First-principles data

rhombohedral Zr$_2$N$_2$ClBr (R3m) was studied in LDA, where its min. optical phonon freq. at Γ (imag. as negative) equals 100.3 cm⁻¹. rhombohedral Pb$_5$S$_4$Te (R$\bar{3}$m) was studied in PBE, where its min. optical phonon freq. at Γ (imag. as negative) equals 19.80 cm⁻¹. TaNbRu2 (P4/mmm) was studied in MACE-MPA-0 (machine-learned potential), where its min. optical phonon freq. at Γ (imag. as negative) equals 74.58 cm⁻¹. Within PET-MAD-S 1.6 (machine-learned potential), tetragonal Zr$_3$CN$_2$ (I4/mmm) is found to have a min. optical phonon freq. at Γ (imag. as negative) of 151.5 cm⁻¹. orthorhombic Fe$_3$Co$_2$Ni (Cmmm) was studied in EAM (force field) (remark: doubtful: it relaxed to a cell whose proportions differ from the given one's by over 8%), where its min. optical phonon freq. at Γ (imag. as negative) equals 62.60 cm⁻¹. PtPdGeSi (Pmc21) was studied in SevenNet-l3i5 (machine-learned potential), where its min. optical phonon freq. at Γ (imag. as negative) equals 42.36 cm⁻¹. Within PBE+D3(BJ), rhombohedral Al$_2$PAs (R3m) is found to have a min. optical phonon freq. at Γ (imag. as negative) of 88.56 cm⁻¹. Within PET-OMAD-S (machine-learned potential), hexagonal TiMoN$_2$ (P$\bar{6}$m2) is found to have a min. optical phonon freq. at Γ (imag. as negative) of 229.6 cm⁻¹. Within MACE-MPA-0 (machine-learned potential), orthorhombic PtPdSi$_2$ (Pmc2$_1$) is found to have a min. optical phonon freq. at Γ (imag. as negative) of 45.61 cm⁻¹. hexagonal MoSeTe (P6$_3$mc) was studied in PBE+D3(BJ), where its min. optical phonon freq. at Γ (imag. as negative) equals 31.33 cm⁻¹. Within PBE, BaCa2F6 (Immm) is found to have a min. optical phonon freq. at Γ (imag. as negative) of 105.7 cm⁻¹. Within PET-OMAD-S (machine-learned potential), hexagonal MoRuN$_2$ (P6$_3$/mmc) is found to have a min. optical phonon freq. at Γ (imag. as negative) of 80.71 cm⁻¹. Within optB88-vdW, monoclinic W$_3$S$_4$Se$_2$ (Cm) is found to have a min. optical phonon freq. at Γ (imag. as negative) of 101.3 cm⁻¹. Within PBEsol, trigonal TiAlN$_2$ (P3m1) is found to have a min. optical phonon freq. at Γ (imag. as negative) of 188.9 cm⁻¹. orthorhombic InGa$_4$As$_3$Sb$_2$ (Imm2) was studied in PET-OMat-S (machine-learned potential), where its min. optical phonon freq. at Γ (imag. as negative) equals 39.51 cm⁻¹. Within PET-OMat-S (machine-learned potential), trigonal Ga$_3$PAsSb (P3m1) is found to have a min. optical phonon freq. at Γ (imag. as negative) of 45.04 cm⁻¹. AgCuIn4 (I422) was studied in PBE, where its min. optical phonon freq. at Γ (imag. as negative) equals 56.24 cm⁻¹. Within PET-OMAD-S (machine-learned potential), monoclinic Re$_2$SiGe (P2$_1$) is found to have a min. optical phonon freq. at Γ (imag. as negative) of 90.97 cm⁻¹. Within PET-OMAD-S (machine-learned potential), tetragonal YSc$_2$InN$_4$ (I4/mmm) is found to have a min. optical phonon freq. at Γ (imag. as negative) of 142.4 cm⁻¹. Within PBEsol, HfWC (P3m1) is found to have a min. optical phonon freq. at Γ (imag. as negative) of 118.6 cm⁻¹. monoclinic Sc$_3$Al$_2$N$_5$ (C2/m) was studied in PBE, where its min. optical phonon freq. at Γ (imag. as negative) equals 88.99 cm⁻¹. Within PBE, hexagonal Pt$_2$CdSn (P$\bar{6}$m2) is found to have a min. optical phonon freq. at Γ (imag. as negative) of 95.35 cm⁻¹. Within PBEsol, In2CS (P3m1) is found to have a min. optical phonon freq. at Γ (imag. as negative) of 65.06 cm⁻¹. Within PBE, trigonal AgCuCl$_2$ (P3m1) is found to have a min. optical phonon freq. at Γ (imag. as negative) of 23.17 cm⁻¹. Within PBEsol, orthorhombic Cd$_2$HgF$_6$ (Immm) is found to have a min. optical phonon freq. at Γ (imag. as negative) of 75.68 cm⁻¹. orthorhombic Ru$_3$NiPt$_2$Al$_6$ (Cmmm) was studied in MACE-MPA-0 (machine-learned potential), where its min. optical phonon freq. at Γ (imag. as negative) equals 65.64 cm⁻¹. Within PET-OMat-S (machine-learned potential), monoclinic NiCuSe$_2$S$_2$ (P2/m) is found to have a min. optical phonon freq. at Γ (imag. as negative) of 37.63 cm⁻¹. Ga2Al3As4Sb (R3m) was studied in PET-MAD-S 1.6 (machine-learned potential), where its min. optical phonon freq. at Γ (imag. as negative) equals 44.56 cm⁻¹. trigonal Si$_3$GeSn$_2$ (P3m1) was studied in PBE, where its min. optical phonon freq. at Γ (imag. as negative) equals 49.55 cm⁻¹. orthorhombic CoCuGeSi (Pmc2$_1$) was studied in PET-OMat-S (machine-learned potential), where its min. optical phonon freq. at Γ (imag. as negative) equals 113.2 cm⁻¹. tetragonal Fe$_2$CoPd (P4/mmm) was studied in EAM (force field), where its min. optical phonon freq. at Γ (imag. as negative) equals 127.2 cm⁻¹. monoclinic NaScZn$_4$N$_4$ (P2/m) was studied in PET-OMAD-S (machine-learned potential), where its min. optical phonon freq. at Γ (imag. as negative) equals -57.56 cm⁻¹.